Simulation summary

When YZr<sub>2</sub>Pt<sub>2</sub>Rh [I4mm] is calculated with HSE06 (remark: doubtful: the cell and its end members may not have kept one structure), the enthalpy of mixing ΔH<sub>mix</sub> from the P4/mmm end members YZr<sub>2</sub>Rh<sub>3</sub> and YZr<sub>2</sub>Pt<sub>3</sub> is -2.201 meV/atom.